Relaxed structures from a DFT study of Fe on Ga's site next to interstitial H in Ga2O3 (C2/m)

They can include metastable forms and reference structures, such as a clean host or a free molecule. Learned potentials proposed many of the starting structures, and made any amorphous part.

A periodic cell (FeGa67HO102, net moment 4 μB), relaxed in HSE06:
171
Lattice="-3.3507 -4.5598 -11.2842 -1.3888 -12.1593 5.641 -10.8679 6.0797 -5.6454" pbc="T T T"
Ga -13.529 1.517 -15.267
O -13.059 -4.56 -13.492
O -13.056 -1.514 -13.492
O -13.056 1.523 -13.496
Ga -10.177 -3.047 -12.952
Ga -10.184 -0.008 -12.956
O -9.182 -4.563 -12.666
O -9.195 -1.526 -12.656
Ga -13.38 -6.087 -12.34
Ga -13.385 -3.034 -12.332
Ga -13.4 0.007 -12.334
O -11.513 -6.084 -11.656
O -11.517 -3.037 -11.652
O -5.387 -4.562 -11.65
O -11.516 0.002 -11.649
O -13.569 -7.606 -10.934
O -7.436 -6.087 -10.933
O -13.566 -4.56 -10.93
O -7.442 -3.046 -10.917
O -13.568 -1.512 -10.922
Ga -11.724 -10.658 -10.257
Ga -11.704 -7.593 -10.24
Ga -5.557 -6.078 -10.231
Ga -11.684 -4.553 -10.24
Ga -5.546 -3.039 -10.238
Ga -11.688 -1.515 -10.235
Ga -11.686 1.522 -10.239
O -9.787 -7.574 -9.895
O -3.643 -6.085 -9.914
O -9.781 -4.549 -9.942
O -9.781 -1.521 -9.912
O -9.776 1.514 -9.925
Ga -8.885 -9.129 -9.802
Ga -8.767 -6.051 -9.617
Ga -8.789 -3.039 -9.617
Ga -8.8 -0.005 -9.608
O -12.039 -12.175 -9.088
O -12.042 -9.133 -9.106
O -5.888 -7.609 -9.071
O -12.048 -6.07 -9.095
O -5.87 -4.552 -9.088
O -12.035 -3.034 -9.081
O -5.881 -1.521 -9.075
O -12.028 0.005 -9.075
O -12.014 3.048 -9.087
H -7.302 -9.7 -8.31
O -8.183 -9.351 -8.053
O -8.253 -5.961 -7.896
O -8.352 -12.185 -7.83
O -8.332 -3.011 -7.847
O -8.333 0.004 -7.842
Ga -5.442 -13.689 -7.302
Ga -5.359 -10.656 -7.252
Ga -11.604 -9.125 -7.326
Ga -5.415 -7.588 -7.289
Ga -11.573 -6.087 -7.321
Ga -5.443 -4.551 -7.307
Ga -11.577 -3.042 -7.305
Ga -5.432 -1.515 -7.299
Ga -11.574 -0.001 -7.299
Ga -11.562 3.039 -7.314
O -10.58 -10.636 -7.055
O -10.617 -7.621 -7.086
O -4.421 -12.188 -7.015
O -4.419 -9.112 -7.007
O -4.439 -6.064 -7.022
O -10.593 -4.56 -7.026
O -4.443 -3.034 -7.018
O -10.594 -1.519 -7.006
O -10.585 1.517 -7.012
O -10.58 4.558 -7.023
Ga -8.672 -13.711 -6.681
Fe -8.671 -7.568 -6.683
Ga -8.665 -4.552 -6.696
Ga -2.54 -3.039 -6.687
Ga -8.674 -1.515 -6.682
Ga -8.669 1.523 -6.692
Ga -8.708 -10.721 -6.599
O -6.776 -13.684 -6
O -6.76 -10.665 -6.02
O -12.915 -9.127 -6.005
O -6.723 -7.625 -5.978
O -12.906 -6.075 -6.007
O -6.758 -4.528 -5.998
O -6.772 -1.507 -6.004
O -6.776 1.521 -6.011
O -8.834 -12.197 -5.257
O -8.816 -9.251 -5.286
O -2.703 -4.56 -5.281
O -8.837 -3.004 -5.282
O -2.694 -1.516 -5.283
O -8.83 0.004 -5.281
O -8.834 3.032 -5.29
O -8.814 -5.957 -5.245
Ga -6.923 -12.167 -4.583
Ga -6.938 -9.121 -4.611
Ga -13.053 -7.594 -4.607
Ga -6.953 -6.077 -4.608
Ga -6.939 -3.037 -4.606
Ga -6.936 -0.004 -4.6
Ga -6.947 3.029 -4.606
O -5.023 -15.197 -4.276
O -5.012 -12.161 -4.274
O -5.021 -9.128 -4.257
O -11.131 -7.595 -4.298
O -5.035 -6.082 -4.262
O -11.175 -4.543 -4.265
O -5.023 -3.033 -4.266
O -5.025 -0.001 -4.272
O -11.152 1.52 -4.264
O -11.184 -1.501 -4.249
Ga -4.032 -13.683 -3.98
Ga -4.025 -10.641 -3.971
Ga -10.159 -9.128 -4.005
Ga -4.046 -7.601 -3.981
Ga -10.162 -6.057 -3.993
Ga -4.05 -4.561 -3.989
Ga -10.18 -3.027 -3.992
Ga -4.033 -1.518 -3.987
Ga -10.161 0.002 -3.982
Ga -10.162 3.042 -3.981
O -7.256 -10.647 -3.438
O -7.305 -7.605 -3.444
O -7.265 -4.546 -3.442
O -7.275 -1.52 -3.438
O -7.286 1.513 -3.442
O -3.573 -13.68 -2.207
O -3.579 -10.637 -2.195
O -9.727 -9.126 -2.221
O -3.585 -7.597 -2.199
O -9.721 -6.078 -2.211
O -3.575 -4.562 -2.217
O -9.705 -3.043 -2.219
O -3.575 -1.521 -2.212
O -3.581 1.508 -2.204
Ga -6.816 -10.636 -1.662
Ga -6.836 -7.597 -1.673
Ga -6.835 -4.557 -1.679
Ga -6.818 -1.525 -1.666
O -5.828 -12.157 -1.371
O -5.838 -9.11 -1.367
O -5.844 -6.077 -1.376
O -11.969 -4.563 -1.381
O -5.835 -3.046 -1.356
Ga -10.06 -7.605 -1.07
Ga -3.93 -6.078 -1.061
Ga -10.057 -4.56 -1.061
Ga -3.918 -3.037 -1.068
Ga -3.919 -12.161 -1.044
Ga -3.929 -9.117 -1.041
Ga -3.923 -0.01 -1.045
O -2.049 -9.105 -0.355
O -8.182 -7.611 -0.379
O -8.166 -4.559 -0.371
O -2.035 -3.046 -0.364
O -2.043 -6.071 -0.336
O -10.234 -6.087 0.349
O -4.094 -4.56 0.331
O -4.091 -10.631 0.367
O -4.098 -7.578 0.385
Ga -2.206 -10.631 1.047
Ga -2.177 -4.541 1.027
Ga -2.223 -7.586 1.061
O -6.468 -6.114 1.331
O -6.426 -9.128 1.374
Ga -5.431 -10.642 1.664
Ga -5.45 -7.609 1.678
O -2.538 -12.158 2.2
O -2.56 -9.104 2.213
O -2.584 -6.025 2.266
Ga -2.088 -12.162 3.975

A periodic cell (FeGa67HO102, charge +2, net moment 4 μB), relaxed in HSE06:
171
Lattice="-3.3507 -4.5598 -11.2842 -1.3888 -12.1593 5.641 -10.8679 6.0797 -5.6454" pbc="T T T"
Ga -13.522 1.523 -15.266
O -13.051 -4.562 -13.496
O -13.054 -1.514 -13.494
O -13.041 1.535 -13.494
Ga -10.164 -3.045 -12.955
Ga -10.162 -0.015 -12.957
O -9.173 -1.524 -12.661
O -9.188 -4.57 -12.649
Ga -13.414 -6.073 -12.342
Ga -13.381 -3.041 -12.34
Ga -13.378 0.007 -12.336
O -11.515 -6.087 -11.652
O -11.495 0.011 -11.652
O -5.398 -4.567 -11.643
O -11.497 -3.046 -11.648
O -13.589 -7.601 -10.93
O -7.445 -6.096 -10.92
O -13.557 -4.565 -10.932
O -7.441 -3.042 -10.93
O -13.541 -1.517 -10.931
Ga -11.677 -10.649 -10.267
Ga -11.71 -7.599 -10.289
Ga -11.675 -4.551 -10.263
Ga -5.549 -6.084 -10.239
Ga -5.565 -3.048 -10.234
Ga -11.666 -1.52 -10.24
Ga -11.676 1.517 -10.239
O -9.812 -7.602 -9.878
O -3.639 -6.077 -9.916
O -9.761 -4.576 -9.877
O -9.757 -1.525 -9.913
O -9.743 1.533 -9.937
Ga -8.796 -9.1 -9.67
Ga -8.798 -6.103 -9.669
Ga -8.772 -3.045 -9.628
Ga -8.782 -0.003 -9.618
O -12.014 -12.151 -9.088
O -12.037 -9.115 -9.116
O -5.899 -7.598 -9.069
O -12.039 -6.085 -9.112
O -5.93 -4.575 -9.075
O -12.011 -3.045 -9.084
O -5.917 -1.521 -9.085
O -12 0.004 -9.083
O -11.995 3.042 -9.077
O -8.327 -12.137 -7.851
O -8.401 -8.99 -7.816
O -8.403 -6.211 -7.814
O -8.333 -3.064 -7.845
O -8.316 0.003 -7.85
Ga -11.691 -9.2 -7.356
Ga -11.698 -6 -7.351
Ga -5.442 -13.674 -7.304
Ga -5.431 -10.633 -7.31
Ga -5.361 -7.596 -7.321
Ga -5.443 -4.565 -7.309
Ga -11.564 -3.025 -7.308
Ga -5.461 -1.521 -7.31
Ga -11.562 0.004 -7.301
Ga -11.562 3.039 -7.292
O -10.567 4.562 -7.051
O -4.458 -12.153 -7.012
O -10.58 -10.621 -7.035
O -4.423 -9.129 -7.012
O -4.422 -6.061 -7.015
O -10.59 -4.578 -7.029
O -4.473 -3.041 -7.014
O -10.57 -1.517 -7.014
O -10.568 1.523 -7.021
O -10.75 -7.599 -6.866
Ga -8.656 -13.689 -6.704
Ga -8.684 -10.671 -6.667
Fe -8.583 -7.601 -6.662
Ga -8.694 -4.53 -6.662
Ga -2.572 -3.042 -6.685
Ga -8.666 -1.513 -6.696
Ga -8.665 1.519 -6.683
O -6.788 -13.665 -6.008
O -6.803 -10.586 -6.028
O -12.934 -9.118 -5.998
O -6.703 -7.599 -6
O -12.942 -6.08 -5.994
O -6.811 -4.615 -6.026
O -6.795 -1.541 -6.006
O -6.786 1.527 -6.012
H -10.918 -7.6 -5.842
O -8.833 -12.129 -5.285
O -8.84 -9.019 -5.342
O -8.845 -6.178 -5.34
O -2.694 -4.554 -5.278
O -8.843 -3.072 -5.277
O -2.74 -1.523 -5.27
O -8.831 -0.004 -5.283
O -8.827 3.048 -5.288
Ga -6.946 -12.164 -4.593
Ga -6.868 -9.119 -4.594
Ga -13.159 -7.598 -4.572
Ga -6.873 -6.087 -4.594
Ga -6.955 -3.043 -4.594
Ga -6.956 0.002 -4.595
Ga -6.937 3.04 -4.598
O -11.13 -7.599 -4.42
O -5.046 -15.204 -4.265
O -5.041 -12.152 -4.271
O -4.989 -9.124 -4.265
O -4.994 -6.087 -4.263
O -11.146 -4.569 -4.294
O -5.05 -3.062 -4.271
O -11.166 -1.511 -4.27
O -5.05 0.002 -4.276
O -11.156 1.526 -4.27
Ga -4.061 -13.681 -3.977
Ga -4.015 -10.653 -3.979
Ga -10.156 -9.126 -3.959
Ga -3.996 -7.605 -3.977
Ga -10.165 -6.066 -3.96
Ga -4.023 -4.558 -3.976
Ga -10.189 -3.031 -3.974
Ga -4.09 -1.526 -3.975
Ga -10.17 0.005 -3.982
Ga -10.163 3.044 -3.983
O -7.306 -10.618 -3.463
O -7.269 -7.602 -3.459
O -7.305 -4.588 -3.46
O -7.29 -1.529 -3.442
O -7.284 1.524 -3.44
O -3.596 -13.679 -2.199
O -3.563 -10.655 -2.203
O -9.705 -9.104 -2.21
O -3.564 -7.605 -2.201
O -9.713 -6.089 -2.212
O -3.574 -4.56 -2.201
O -9.721 -3.042 -2.206
O -3.593 -1.525 -2.211
O -3.58 1.516 -2.216
Ga -6.845 -10.631 -1.677
Ga -6.818 -7.602 -1.673
Ga -6.832 -4.567 -1.681
Ga -6.828 -1.526 -1.671
O -5.865 -12.157 -1.391
O -5.835 -9.125 -1.394
O -5.836 -6.079 -1.376
O -11.974 -4.558 -1.38
O -5.846 -3.05 -1.367
Ga -3.923 -9.126 -1.051
Ga -3.919 -6.086 -1.054
Ga -3.924 -3.043 -1.057
Ga -3.926 -0.001 -1.058
Ga -3.969 -12.157 -1.043
Ga -10.057 -7.598 -1.026
Ga -10.071 -4.557 -1.048
O -2.034 -9.128 -0.362
O -8.158 -7.591 -0.371
O -2.037 -6.073 -0.358
O -8.171 -4.564 -0.377
O -2.038 -3.037 -0.358
O -4.102 -10.641 0.359
O -4.088 -7.598 0.355
O -10.224 -6.08 0.35
O -4.09 -4.549 0.366
Ga -2.214 -10.631 1.048
Ga -2.208 -7.591 1.048
Ga -2.195 -4.556 1.045
O -6.418 -9.112 1.367
O -6.411 -6.066 1.4
Ga -5.444 -10.64 1.653
Ga -5.424 -7.598 1.651
O -2.524 -12.16 2.208
O -2.541 -9.117 2.203
O -2.571 -6.065 2.209
Ga -2.091 -12.158 3.993

A periodic cell (FeGa67HO102, charge +1, net moment 5 μB), relaxed in HSE06:
171
Lattice="-3.3507 -4.5598 -11.2842 -1.3888 -12.1593 5.641 -10.8679 6.0797 -5.6454" pbc="T T T"
Ga -13.532 1.513 -15.267
O -13.055 -4.563 -13.492
O -13.054 -1.518 -13.492
O -13.051 1.524 -13.499
Ga -10.166 -3.047 -12.951
Ga -10.167 -0.008 -12.957
O -9.18 -4.569 -12.657
O -9.179 -1.525 -12.657
Ga -13.386 -6.085 -12.34
Ga -13.376 -3.04 -12.333
Ga -13.38 0.006 -12.337
O -11.514 -6.086 -11.651
O -11.5 0.005 -11.653
O -5.39 -4.571 -11.646
O -11.505 -3.043 -11.649
O -13.575 -7.608 -10.929
O -7.436 -6.098 -10.924
O -13.56 -4.565 -10.928
O -7.437 -3.048 -10.925
O -13.554 -1.516 -10.926
Ga -11.717 -10.659 -10.252
Ga -11.712 -7.595 -10.247
Ga -5.557 -6.092 -10.234
Ga -11.679 -4.558 -10.241
Ga -5.555 -3.052 -10.235
Ga -11.676 -1.521 -10.236
Ga -11.677 1.519 -10.239
O -9.797 -7.579 -9.908
O -3.649 -6.092 -9.905
O -9.769 -4.558 -9.915
O -9.768 -1.523 -9.914
O -9.759 1.517 -9.935
Ga -8.884 -9.129 -9.828
Ga -8.777 -6.069 -9.636
Ga -8.779 -3.039 -9.627
Ga -8.793 -0.006 -9.605
O -12.027 -12.173 -9.086
O -12.024 -9.128 -9.096
O -5.908 -7.629 -9.059
O -12.033 -6.078 -9.087
O -5.899 -4.573 -9.079
O -12.02 -3.041 -9.08
O -5.891 -1.531 -9.076
O -12.011 0 -9.08
O -12.008 3.041 -9.086
H -7.316 -9.283 -8.159
O -8.264 -9.171 -8.001
O -8.326 -6.058 -7.857
O -8.32 -3.026 -7.853
O -8.338 -12.167 -7.835
O -8.32 0.002 -7.843
Ga -5.373 -10.658 -7.281
Ga -11.596 -9.131 -7.32
Ga -5.376 -7.588 -7.294
Ga -11.577 -6.081 -7.317
Ga -5.437 -4.556 -7.306
Ga -11.568 -3.044 -7.304
Ga -5.435 -1.521 -7.3
Ga -11.561 -0.005 -7.303
Ga -11.557 3.035 -7.31
O -10.559 -10.631 -7.053
O -10.576 -7.619 -7.064
O -4.429 -12.184 -7.012
O -4.418 -9.122 -7.003
O -4.427 -6.062 -7.013
O -10.576 -4.568 -7.019
O -4.448 -3.041 -7.015
O -10.578 -1.525 -7.009
O -10.574 1.515 -7.016
O -10.575 4.556 -7.022
Ga -8.659 -13.712 -6.695
Ga -8.667 -4.522 -6.692
Ga -2.538 -3.041 -6.692
Ga -8.666 -1.512 -6.685
Ga -8.661 1.522 -6.69
Ga -8.699 -10.727 -6.601
Fe -8.693 -7.514 -6.635
O -6.779 -13.678 -6.004
O -6.782 -10.624 -6.042
O -12.904 -9.121 -6.01
O -6.758 -7.624 -6.029
O -12.901 -6.086 -6.011
O -6.781 -4.569 -6.01
O -6.776 -1.525 -6.003
O -6.773 1.519 -6.012
O -8.828 -12.175 -5.258
O -8.831 -9.151 -5.325
O -8.829 -6.059 -5.261
O -2.69 -4.56 -5.284
O -8.833 -3.034 -5.282
O -2.697 -1.523 -5.285
O -8.824 -0.003 -5.281
O -8.826 3.035 -5.29
Ga -6.929 -12.179 -4.58
Ga -6.917 -9.126 -4.61
Ga -13.066 -7.598 -4.603
Ga -6.922 -6.073 -4.591
Ga -6.938 -3.034 -4.599
Ga -6.937 -0.004 -4.596
Ga -6.936 3.03 -4.605
O -5.036 -15.205 -4.273
O -5.024 -12.159 -4.281
O -5.015 -9.126 -4.275
O -11.141 -7.599 -4.303
O -5.02 -6.088 -4.276
O -11.164 -4.55 -4.275
O -5.027 -3.047 -4.272
O -11.173 -1.507 -4.257
O -5.027 -0.008 -4.275
O -11.146 1.519 -4.266
Ga -4.048 -13.686 -3.982
Ga -4.025 -10.645 -3.978
Ga -10.166 -9.123 -3.994
Ga -4.026 -7.607 -3.984
Ga -10.187 -6.068 -3.968
Ga -4.033 -4.564 -3.994
Ga -10.178 -3.03 -3.983
Ga -4.039 -1.527 -3.99
Ga -10.157 0 -3.982
Ga -10.155 3.039 -3.983
O -7.272 -10.641 -3.454
O -7.28 -7.606 -3.459
O -7.283 -4.559 -3.451
O -7.278 -1.524 -3.437
O -7.277 1.515 -3.441
O -3.582 -13.683 -2.211
O -3.578 -10.644 -2.204
O -9.711 -9.123 -2.222
O -3.578 -7.605 -2.206
O -9.711 -6.081 -2.206
O -3.57 -4.568 -2.221
O -9.705 -3.046 -2.213
O -3.578 -1.529 -2.214
O -3.574 1.504 -2.212
Ga -6.822 -10.638 -1.671
Ga -6.829 -7.601 -1.674
Ga -6.84 -4.562 -1.681
Ga -6.819 -1.527 -1.663
O -5.836 -12.159 -1.383
O -5.835 -9.117 -1.381
O -5.842 -6.077 -1.381
O -11.969 -4.566 -1.38
O -5.837 -3.053 -1.364
Ga -3.924 -12.164 -1.05
Ga -10.055 -7.608 -1.058
Ga -3.922 -6.087 -1.069
Ga -10.06 -4.561 -1.053
Ga -3.916 -3.046 -1.075
Ga -3.92 -0.013 -1.053
Ga -3.924 -9.125 -1.048
O -2.041 -9.116 -0.359
O -8.172 -7.607 -0.377
O -8.166 -4.564 -0.367
O -2.033 -3.051 -0.36
O -2.035 -6.076 -0.35
O -4.089 -4.564 0.327
O -4.087 -10.641 0.358
O -4.09 -7.587 0.37
O -10.231 -6.088 0.355
Ga -2.206 -10.633 1.045
Ga -2.17 -4.557 1.021
Ga -2.214 -7.59 1.055
O -6.414 -9.128 1.371
O -6.453 -6.114 1.352
Ga -5.428 -10.649 1.655
Ga -5.43 -7.613 1.669
O -2.533 -12.16 2.2
O -2.554 -9.109 2.208
O -2.574 -6.036 2.241
Ga -2.09 -12.166 3.978
Ga -2.09 -9.13 3.98
